First-principles data

[ωB97X-D3(BJ)] the gas-phase protolysis In(CH3)3 + (CH3)2NNH2 → In(CH3N(CH3)NH)(CH3)2 + CH4: internuclear separation of the reacting In–C bond in the first reactant = 2.15 angstrom, Mayer bond order in reactant 1 of the In–C bond involved in the reaction = 1.03, Hirshfeld charge of In in the first reactant = 0.60 e, length of the hydrogen–nitrogen bond that reacts in the second reactant = 1.01 angstrom, MBO of the reacting H–N bond in reactant 2 = 0.99
[r2SCAN on HSE06 geometries] B1 MgO, complex formed by Ga replacing Mg and Ti replacing Mg, charge 0, spin 1/2, about C2v symmetry, nucleus: Ga with 4 O at 2.08 to 2.24 Å, part of the defect, 2.62 Å from the atom with the most spin (remark: this charge is never the stable one): CQ(⁶⁹Ga) = -32.6 MHz, Voronoi spin population of the atom = -0.052 electrons
[r2SCAN+rVV10//rev-vdW-DF2] splitting of Si2H6* into 2 SiH3* on the iridium (111) facet bearing an acetylacetonate (acac) adlayer of 3.1 ligands per nm², 1.61 nm² cell, acac: acetylacetonate (remark: the same calculation in rev-vdW-DF2 missed its lab check on clean surfaces' barriers; the layer has a lower arrangement that the search missed; the layer rearranges into a higher form than its reference, and a lower one may exist; the search may have missed a lower arrangement of the layer; the path may rise further; any barrier to entering the layer is left out; only an estimate, as no saddle converged): Ea,app (from the gas-phase reactant) = 0.10 eV
[DFT-r2SCAN] CoAl (space group Pm-3m), in tension along [100], other stresses relaxed (remark: run without spin, though a magnetic state lies lower at the highest stress): ε_trans along [010] at ε_axial = +1% = -0.3 %, ε_trans along [010] at ε_axial = +2.5% = -0.7 %, ε_trans along [010] at ε_axial = +5% = -1.4 %, ε_trans along [010] at ε_axial = +7.5% = -2.2 %, ε_trans along [010] at ε_axial = +10% = -2.9 %, ε_trans along [010] at ε_axial = +12.5% = -3.5 %
[RPBE//r2SCAN+rVV10] SiO2(0001) (α-quartz) with a surface hydroxyl density of 9.7 nm⁻² in the form of geminal silanols, etch step (*O)2SiF2 + HF(g) → (*O)SiF3 + *OH (HF breaking the Si-O back bond, with a neighbouring group of the surface as the proton's relay), surface area of 1.44 nm² per cell (remark: r2SCAN+rVV10 missed its lab check on barriers; a higher saddle may lie on the way; the saddle covers only a later part of the step): activation energy Ea, referenced to the adsorbed state = 1.51 eV
[r2SCAN+rVV10] polar orthorhombic (Pca21) Hf0.25Zr0.75O2 with Sr on 6.25% of the cation sites and compensating vacancies on 3.12% of the O sites, stress-free, one Zr23Hf7Sr2O62 SQS, homogeneous ferroelectric reversal along the tetragonal-mediated path (remark: not checked against measurements; the tetragonal structure is distorted; the reversed state isn't stable): barrier for reaching the tetragonal structure = 31.9 meV per formula unit
[r2SCAN+rVV10] La,Ta-codoped polar orthorhombic HfO2 (Pca2₁) with 6.25% La and 6.25% Ta on the cation sites, 0% biaxially strained (001) film, disorder represented by a single Hf28La2Ta2O64 SQS, concerted polarization flip, polar and spacer layers exchanging roles: mean anion displacement relative to the cations = 0.561 angstrom, effective charge of an anion over its travel = -1.95 e
[DFT-HSE06] all-amorphous Al2O3-on-InGaZnO4 stack, O atom (bonded to 1 H at 0.97 Å, 1 Ga at 2.08 Å, 1 Zn at 2.23 Å and 1 In at 2.26 Å; bonded to the added H; 0.9 Å into the amorphous InGaZnO4 from the interface) at an O vacancy with added H and F (charge +2; 0.6 Å into the amorphous InGaZnO4 from the interface) in a stack (remark: one small model of the interface; includes a wider rearrangement of the stack; an unsure alignment): IAO partial charge on O in the ground state = -0.80 e